| compound | case | theory | result |
|---|---|---|---|
| aqueous [Ge(C6H4O2)(OH)4]²⁻ | octahedral, singlet, ligand bound by 2 phenolic O; ligand, in any protonation state: catecholate | ωB97M-V/SMD//B3LYP-D4 with no outer waters | intrinsic atomic orbital partial charge on germanium 1.64 e; intrinsic atomic orbital charge on the catecholate ligand -1.30 e; ⟨q_IAO⟩ of the OH ligands -0.58 e; IAO charge on the most positive H 0.378 e |
| [Ge(HO2)(OH)5]²⁻ in aqueous solution | octahedral, singlet, ligand bound by 1 O, protonated at O; ligand, in any protonation state: peroxide | ωB97M-V/SMD//B3LYP-D4 with no outer waters | intrinsic atomic orbital partial charge on germanium 1.63 e; partial charge of the coordinated HO2 group in the intrinsic atomic orbital basis -0.75 e; ⟨q_IAO⟩ of the OH ligands -0.58 e; IAO charge on the most positive H 0.377 e |
| aqueous [Ge(C2O4)(OH)2(H2O)2] | octahedral, singlet, ligand bound by 2 carboxyl O; ligand, in any protonation state: oxalate | ωB97M-V/SMD//B3LYP-D4 with no outer waters | intrinsic atomic orbital partial charge on germanium 1.72 e; intrinsic atomic orbital charge on the oxalate ligand -1.26 e; ⟨q_IAO⟩ of the OH ligands -0.48 e; ⟨q_IAO⟩ of the H₂O ligands 0.24 e; IAO charge on the most positive H 0.456 e |
| aqueous [GeF5(H2O)]⁻ | octahedral, singlet | ωB97M-V/SMD//B3LYP-D4 with no outer waters | intrinsic atomic orbital partial charge on germanium 1.90 e; ⟨q_IAO⟩ of the F ligands -0.63 e; net charge on the water ligand from IAO population analysis 0.23 e; IAO charge on the most positive H 0.449 e |